Calculations on bis(cyclopentadienyl)dihydridomolybdenum adsorbed on clean Ru(0001) surface (in-plane cell area 1.01 nm²) with r2SCAN+rVV10 (remark: crowded by its periodic images; the adsorbed molecule has a nearly broken bond) yield a minimum Mo(molecule)–Ru(surface) distance of 2.43 Å, a minimum C(molecule)–Ru(surface) distance of 2.16 Å, a minimum H(molecule)–Ru(surface) distance of 1.81 Å, a maximum Mo-C bond elongation upon adsorption of 106 % and a net Bader charge of the adsorbed molecule of -0.41 e.